Relaxed structures from a DFT study of a Si vacancy near the interface of HfO2/SiO2 on Si(001)

They can include metastable forms and reference structures, such as a clean host or a free molecule. Learned potentials proposed many of the starting structures, and made any amorphous part.

A periodic cell (H8Hf66O260Si243, charge -2), relaxed in HSE06:
577
Lattice="10.8885 10.8885 0 -10.8885 10.8885 0 1.0762 -0.3654 37.9438" pbc="T T T"
O -8.052 13.626 0.146
O 2.838 13.621 0.146
O -2.583 8.122 0.194
O -2.586 19.011 0.201
Si -1.44 9.274 0.276
Si -6.871 14.744 0.303
Si 4.015 14.742 0.304
Si -1.44 20.161 0.277
Si 1.583 1.737 0.435
Si 1.986 7.066 0.393
Si -6.801 9.399 0.447
Si 1.581 12.624 0.436
Si 1.993 17.95 0.39
Si -3.7 6.987 0.508
Si 4.078 9.402 0.453
Si -3.701 17.872 0.509
Si -1.735 3.589 0.642
Si -3.399 12.69 0.597
Si 7.482 12.699 0.607
Si -1.73 14.469 0.635
Si 0.221 8.161 1.569
Si -8.076 10.953 1.64
Si 0.227 19.042 1.561
Si 3.007 5.47 1.729
Si -2.424 10.909 1.731
Si 8.46 10.913 1.728
Si 2.802 10.954 1.651
Si -5.236 13.675 1.677
Si 5.644 13.685 1.694
Si 3.011 16.354 1.732
Si -2.599 5.407 1.823
Si -5.268 8.204 1.762
Si 5.614 8.201 1.759
Si -2.598 16.284 1.815
Si 0.085 2.775 1.865
Si 0.085 13.658 1.868
Si -1.13 6.819 3.026
Si -9.379 9.544 3.014
Si 1.493 9.552 3.028
Si -6.638 12.279 3
Si 4.234 12.283 3.012
Si -1.122 17.69 3.012
Si 1.538 4.172 3.083
Si -6.563 6.81 3.139
Si 4.318 6.812 3.141
Si -3.876 9.585 3.069
Si 7.008 9.583 3.061
Si 1.54 15.055 3.083
Si -1.127 1.307 3.202
Si -3.99 4.138 3.183
Si -1.127 12.192 3.208
Si -3.986 15.007 3.173
Si -2.564 2.729 4.447
Si 2.908 2.756 4.394
Si -7.99 8.2 4.397
Si -2.51 8.193 4.41
Si 2.884 8.205 4.399
Si -5.277 10.931 4.407
Si 5.601 10.929 4.4
Si 2.883 13.636 4.418
Si -2.507 19.064 4.379
Si 0.189 5.507 4.454
Si 5.618 5.477 4.549
Si -10.654 10.851 4.504
Si 0.218 10.852 4.532
Si -2.565 13.605 4.453
Si 0.193 16.381 4.454
Si -5.263 5.501 4.573
Si 1.584 1.383 5.796
Si -1.186 4.116 5.786
Si 4.232 4.092 5.822
Si 7.034 6.848 5.811
Si 1.536 6.868 5.796
Si -1.202 9.538 5.85
Si 9.719 9.505 5.799
Si -6.622 9.554 5.777
Si 4.249 9.563 5.776
Si -3.935 12.273 5.808
Si 1.54 12.281 5.845
Si 6.962 12.265 5.788
Si -1.179 14.989 5.788
Si 4.235 14.979 5.814
Si 1.553 17.739 5.784
Si -3.863 6.887 5.859
Si 0.188 2.748 7.13
Si 2.881 5.491 7.138
Si 5.63 8.206 7.137
Si 8.345 10.895 7.115
Si 2.896 16.365 7.139
Si -2.517 5.48 7.19
Si 0.172 8.184 7.184
Si -5.241 8.268 7.214
Si -7.951 10.921 7.164
Si -2.579 10.928 7.189
Si 2.909 10.918 7.187
Si -5.276 13.633 7.171
Si 0.119 13.619 7.211
Si 5.619 13.627 7.153
Si -2.52 16.347 7.165
Si 0.192 19.053 7.166
Si -1.183 1.367 8.47
Si -3.902 4.091 8.51
Si 1.529 4.133 8.487
Si -6.607 6.816 8.491
Si 4.261 6.834 8.489
Si -9.325 9.53 8.492
Si 7.012 9.549 8.496
Si 1.506 9.564 8.534
Si -6.596 12.258 8.544
Si 4.298 12.269 8.537
Si -3.898 14.995 8.512
Si 1.544 15.004 8.487
Si -1.154 17.696 8.53
Si -1.186 6.859 8.572
Si -3.948 9.69 8.641
Si -1.336 12.326 8.622
Si 2.95 2.817 9.808
Si 5.599 5.446 9.835
Si 11.054 10.875 9.819
Si 2.93 13.67 9.844
Si -5.251 5.459 9.871
Si 0.192 5.473 9.88
Si -7.941 8.18 9.854
Si 2.912 8.196 9.855
Si 8.349 8.172 9.868
Si -2.567 8.253 9.911
Si 0.078 10.904 9.864
Si 5.686 10.907 9.875
Si 8.343 13.597 9.856
Si 0.204 16.325 9.875
Si -5.207 11.145 10.098
Si -2.798 13.623 10.081
Si 1.585 1.377 11.04
Si 1.531 12.269 11.081
Si -1.2 4.092 11.184
Si -3.916 6.841 11.228
Si 1.6 6.802 11.228
Si 6.981 6.786 11.19
Si -6.536 9.546 11.159
Si 4.344 9.52 11.193
Si 9.703 9.532 11.24
Si -6.381 14.787 11.233
Si -1.222 14.974 11.157
Si 1.588 17.694 11.195
Si -1.314 9.657 11.339
Si 7.037 12.231 11.291
Si 4.311 14.986 11.266
Si -4.531 12.88 12.003
Si 0.196 2.654 12.392
Si -7.914 10.957 12.384
Si 2.953 10.962 12.388
Si 0.136 13.542 12.432
Si 3.071 5.407 12.507
Si -2.535 16.333 12.545
Si 0.22 19.046 12.536
Si -2.549 5.473 12.554
Si 5.678 8.145 12.606
Si -5.215 8.214 12.638
Si 0.177 8.206 12.552
Si 5.679 13.605 12.648
Si 2.963 16.394 12.599
Si 8.351 10.829 12.705
Si -2.774 11.059 12.749
Si 1.595 4.015 13.651
Si -9.216 9.562 13.692
Si 1.675 9.572 13.732
Si -6.357 12.169 13.681
Si 1.527 14.914 13.691
Si -3.832 14.771 13.755
Si -1.054 1.324 13.899
Si -1.142 6.808 13.916
Si 4.283 12.177 13.91
Si -1.14 17.692 13.88
Si 4.288 6.822 14.008
Si -6.631 6.914 14.033
Si -1.107 12.195 13.954
Si 7.028 15.005 13.997
Si 7.001 9.431 14.129
Si -3.876 9.493 14.186
Si 2.807 2.474 14.904
Si 0.098 5.158 15.008
Si 2.63 13.389 15.042
Si 0.066 16.081 15.048
Si 0.646 0.184 15.093
Si -2.127 2.967 15.14
Si 5.939 5.564 15.148
Si 0.583 11.058 15.146
Si -2.13 13.909 15.141
Si 3.299 8.699 15.172
Si -7.614 8.761 15.19
Si -5.831 10.395 15.182
Si 5.094 10.353 15.194
Si -5.018 5.757 15.289
O 1.789 1.298 15.429
Si 8.234 7.761 15.405
Si -2.642 7.829 15.454
O -1.003 4.072 15.63
O 7.132 6.585 15.624
O 1.592 12.26 15.605
O -1.02 15.008 15.698
O -3.805 6.732 15.777
H 0.866 5.787 16.107
H 0.855 16.73 16.121
O 3.118 3.259 16.313
O 3.067 14.202 16.387
O 8.191 13.093 16.476
O -2.76 13.185 16.476
O 0.37 21.226 16.544
O 5.28 5.183 16.605
O 0.351 10.232 16.557
H 5.356 10.772 16.603
H -5.619 10.871 16.582
O 2.523 8.615 16.66
O 5.142 16.258 16.702
O 2.479 19.536 16.665
O -2.044 18.919 16.93
O -1.956 8.074 16.95
Si 1.328 9.338 17.501
Si 1.288 20.273 17.494
Si 2.62 3.351 17.841
Si 2.606 14.263 17.927
O 6.498 14.414 17.922
O 1.099 3.957 18.003
O -0.805 5.91 17.988
Si -2.985 13.58 18.009
Si 7.893 13.599 17.973
O -0.826 16.811 18.005
O -4.406 14.336 18.132
O 1.096 14.878 18.076
Si -5.541 15.477 18.084
Si 5.332 15.515 18.103
Si -1.06 7.498 18.172
O 0.375 8.239 18.214
Si -1.114 18.396 18.155
O 0.295 19.182 18.161
O -1.635 3.471 18.463
O 3.829 4.202 18.543
O -8.211 12.772 18.503
O -1.629 14.352 18.505
Si -0.343 4.474 18.591
O 2.67 12.785 18.555
O 3.848 15.074 18.619
Si -0.363 15.384 18.626
O -8.923 10.241 18.698
O 2.014 10.236 18.672
O -3.264 12.275 18.9
O 7.519 12.374 18.939
O 5.909 5.595 19.245
O -4.94 5.555 19.287
Si 2.075 11.63 19.487
Si -8.812 11.653 19.474
O -1.821 7.739 19.624
O -1.862 18.643 19.614
O 0.579 1.283 19.87
O 0.56 12.11 19.861
O -4.198 10.048 19.969
O 6.687 10.081 19.965
O -0.132 4.689 20.178
Si -3.319 11.402 20.234
Si 7.558 11.438 20.234
O -0.152 15.619 20.208
O -1.748 11.085 20.537
O 9.146 11.139 20.461
Si -4.517 16.087 20.748
Si -4.499 5.173 20.794
O -7.943 11.508 20.829
O 2.932 11.485 20.849
Si -0.472 1.035 21.04
O -3.053 4.533 21.087
Si -0.472 11.897 21.055
O -3.071 15.446 21.061
Si -1.669 7.979 21.216
Si -1.683 18.871 21.206
Hf -4.877 8.774 21.278
Hf 6.008 8.795 21.269
O 5.285 15.043 21.442
O -5.613 15.065 21.409
O -4.514 6.642 21.503
O 6.367 6.661 21.477
O -3.832 12.109 21.59
O 7.082 12.106 21.62
O -0.536 19.835 21.628
O 3.251 5.777 21.667
O -0.531 8.945 21.653
O 3.258 16.656 21.671
Hf -1.146 4.469 21.782
Hf -1.176 15.347 21.792
O -0.839 2.412 21.893
O -6.726 8.235 21.888
O 4.165 8.243 21.896
O -0.835 13.291 21.884
O -3.028 8.531 22.027
O 7.853 8.545 22.023
O -1.55 6.564 22.064
O -1.562 17.459 22.058
O 1.567 18.603 22.148
O 2.849 3.168 22.16
Si 3.891 4.384 22.178
O 1.569 7.72 22.156
O 2.848 14.051 22.168
Si 3.892 15.263 22.192
O 0.196 0.289 22.318
O 0.22 11.178 22.335
Si 3.027 7.202 22.374
Si 3.026 18.084 22.371
O -5.44 10.243 22.56
O 5.443 10.252 22.565
Hf -7.76 11.942 22.736
Hf 3.127 11.937 22.753
O 0.394 4.809 23.14
Hf 0.716 9.247 23.14
O 0.382 15.691 23.141
Hf 0.711 20.136 23.12
Hf -3.301 6.622 23.311
O -8.275 9.977 23.264
O 2.617 9.971 23.285
Hf -3.314 17.512 23.295
Hf -4.304 11.745 23.485
Hf 6.584 11.744 23.504
O -6.002 12.816 23.546
O 4.887 12.82 23.557
O 1.595 1.837 23.716
O 1.598 12.726 23.733
O 3.849 4.605 23.838
O -4.415 5.007 23.832
O 3.847 15.492 23.849
O -4.42 15.894 23.824
Hf -0.442 1.559 23.932
O -2.028 4.867 23.948
Hf -0.44 12.447 23.937
O -2.037 15.756 23.935
O 3.355 7.216 24.047
O -5 7.605 24.044
O 5.887 7.602 24.041
O -2.476 12.878 23.983
O 8.414 12.874 24
O 3.353 18.106 24.044
Hf -6.431 9.201 24.111
Hf 4.461 9.198 24.115
Hf 1.852 3.843 24.168
Hf 1.845 14.734 24.173
Hf -0.461 6.039 24.72
O 0.578 7.838 24.667
O -0.244 10.63 24.732
O 10.649 10.629 24.725
Hf -0.468 16.933 24.708
O 0.574 18.732 24.654
O -2.161 7.441 24.775
O -2.171 18.326 24.764
O -4.664 10.169 24.879
O 6.226 10.164 24.887
Hf 5.045 5.921 24.988
Hf -3.386 14.5 25.009
Hf 7.508 14.501 25.014
Hf 5.047 16.813 24.991
O -7.173 11.225 25.073
O 3.718 11.231 25.079
O 0.121 3.071 25.254
O 0.116 13.959 25.259
O 1.379 5.493 25.448
O 1.371 16.387 25.443
O -4.313 12.577 25.501
O 6.573 12.576 25.513
Hf -6.352 13.078 25.686
Hf 4.535 13.085 25.694
O 2.719 3.018 25.888
O 2.715 13.912 25.895
O -5.302 14.9 25.934
O 5.589 14.905 25.941
Hf 2.162 7.325 26.01
O -7.179 8.782 26.015
O 3.713 8.783 26.02
Hf 2.157 18.215 26.004
O -4.192 6.285 26.335
O 6.694 6.282 26.332
O 3.757 6.031 26.509
O -2.272 9.774 26.512
O 8.616 9.776 26.508
O 3.752 16.922 26.506
O -1.097 6.008 26.6
O -1.102 16.899 26.591
Hf -4.051 10.661 26.735
Hf 6.837 10.66 26.742
Hf -2.581 7.587 26.773
Hf 8.305 7.586 26.765
Hf -0.353 10.439 26.787
Hf 10.535 10.442 26.781
O 1.464 0.784 26.859
O -2.901 3.764 26.912
O 1.289 9.133 26.873
Hf -7.861 10.479 26.906
Hf 3.029 10.48 26.909
O 1.464 11.671 26.862
O -2.903 14.652 26.907
O 1.286 20.022 26.868
O -0.955 1.467 27.047
O -0.955 12.353 27.049
Hf 0.942 2.722 27.155
Hf 0.941 13.609 27.159
O -6.193 11.808 27.343
O 4.694 11.811 27.349
O 6.506 8.849 27.562
O -4.386 8.852 27.56
Hf -4.376 4.93 27.898
Hf -4.376 15.818 27.895
O -0.908 7.944 28.015
O -0.909 18.831 28.009
O 1.947 6.911 28.065
O 1.941 17.8 28.061
O -0.499 3.926 28.2
O -3.63 12.044 28.17
O 7.261 12.043 28.177
O -0.502 14.815 28.197
O 2.242 3.795 28.319
O 2.24 14.688 28.321
Hf -2.015 13.398 28.38
Hf 8.876 13.398 28.382
Hf 3.386 5.477 28.497
O -2.857 6.185 28.543
O -5.98 14.594 28.481
O 4.908 14.594 28.483
Hf 3.382 16.369 28.495
O -2.858 17.073 28.54
Hf -0.926 5.87 28.743
Hf -0.926 16.761 28.737
O -5.67 6.42 28.845
O 5.22 6.418 28.847
O -8.109 9.726 28.874
O 2.781 9.727 28.877
O -0.262 10.337 28.868
O 10.624 10.338 28.864
Hf 0.837 8.521 28.976
Hf 0.833 19.411 28.973
Hf -5.296 12.781 29.201
Hf 5.594 12.782 29.203
O 0.918 1.88 29.362
Hf -5.124 8.359 29.388
Hf 5.768 8.357 29.391
O 0.921 12.77 29.362
O -3.59 14.365 29.409
O 7.3 14.364 29.411
O -5.486 10.513 29.657
O 5.405 10.511 29.658
O -7.164 12.415 29.895
O 3.726 12.415 29.899
O 0.179 6.947 30.108
O 0.175 17.838 30.105
Hf 2.35 2.987 30.206
Hf 2.353 13.877 30.206
O -1.622 12.767 30.265
O 9.266 12.766 30.268
O 2.888 5.119 30.377
O -3.516 8.238 30.375
O 7.375 8.239 30.379
O 2.889 16.011 30.377
Hf -7.284 10.387 30.528
Hf 3.607 10.386 30.53
Hf 0.003 11.385 30.584
Hf 10.889 11.383 30.582
O -1.344 4.654 30.763
O -1.344 15.542 30.761
O -6.471 8.508 30.9
O 4.419 8.506 30.901
O 0.904 9.369 30.883
O 0.902 20.258 30.88
O -5.037 13.394 31.246
O 5.853 13.394 31.249
Hf -2.962 14.142 31.401
Hf 7.927 14.141 31.404
O 1.94 0.859 31.605
O 1.94 11.747 31.607
O 1.064 3.697 31.673
O 1.065 14.586 31.671
Si -3.172 8.42 31.941
Si 7.717 8.42 31.946
Si -0.304 4.506 31.98
Si -0.304 15.394 31.978
O 3.512 3.402 32.061
O -3.816 4.931 32.096
Hf 0.275 7.877 32.148
O 3.513 14.293 32.06
O -3.817 15.82 32.094
Hf 0.275 18.766 32.147
O -1.713 7.854 32.183
O -1.713 18.742 32.187
O 2.404 7.226 32.26
O -3.415 9.962 32.332
O 7.475 9.961 32.341
O -1.007 10.998 32.279
O 9.882 10.997 32.281
O 2.403 18.116 32.258
Hf 2.52 5.2 32.468
Si -6.061 13.497 32.517
Si 4.827 13.498 32.519
Hf 2.52 16.09 32.467
O 0.358 5.826 32.615
O -3.069 12.606 32.627
O 7.821 12.605 32.631
O 0.358 16.715 32.613
O -7.684 9.853 32.701
O 3.207 9.853 32.702
O -4.373 7.6 32.758
O 6.515 7.598 32.76
Si -2.473 11.15 32.936
Si 8.418 11.15 32.941
O -6.645 12.016 32.872
O 4.243 12.018 32.874
O 4.736 5.968 32.952
Hf -6.83 7.97 32.967
Hf 4.059 7.968 32.968
Si -8.155 11.375 32.998
Si 2.735 11.374 32.999
O 4.736 16.858 32.95
O -1.11 3.607 33.095
Si -4.505 5.952 33.105
Si 6.384 5.951 33.105
O -1.109 14.495 33.094
O 0.281 8.727 33.934
O -5.466 14.2 33.858
O 5.421 14.203 33.859
O 0.283 19.613 33.935
O 1.912 0.795 34.313
O 1.914 11.68 34.316
O 2.447 5.232 34.424
O 2.446 16.12 34.422
O -3.703 5.854 34.518
O -3.702 16.739 34.517
O -2.625 10.974 34.556
O 8.269 10.978 34.563
Si -0.903 3.45 34.758
O 3.418 7.641 34.818
Si -0.903 14.336 34.757
O 3.418 18.529 34.817
O 0.619 2.892 35.099
O 0.62 13.777 35.096
O -1.636 7.469 35.249
O -1.633 18.354 35.249
O 3.48 2.529 35.334
O -1.264 4.922 35.303
O -2.099 13.403 35.262
O 3.479 13.418 35.335
O 8.788 13.408 35.265
O -1.264 15.806 35.304
Si -0.145 8.15 35.374
Si -5.785 13.682 35.391
Si 5.102 13.682 35.392
Si 2.446 17.368 35.45
Si -0.144 19.036 35.375
Si 1.95 1.953 35.463
Si -2.412 6.071 35.496
Si 2.444 6.481 35.45
O -4.69 12.464 35.518
O 6.196 12.464 35.513
Si 1.95 12.84 35.464
Si -2.411 16.956 35.496
Si -3.078 12.143 35.577
Si 7.809 12.147 35.581
O 0.934 7 35.714
O 0.937 17.888 35.718
O -0.093 9.222 36.618
O -5.466 14.682 36.635
O 5.424 14.679 36.637
O -0.096 20.108 36.618
O 1.863 1.256 36.916
O 2.855 5.925 36.916
O 1.862 12.142 36.917
O 2.863 16.809 36.913
O -3.04 6.011 36.986
O -3.04 16.9 36.986
O -2.746 11.695 37.077
O 8.131 11.71 37.085
H -0.202 3.635 37.243
H -5.082 9.605 37.176
H 5.793 9.619 37.185
H -0.187 14.513 37.239
O -6.807 7.904 37.907
O 4.069 7.912 37.908
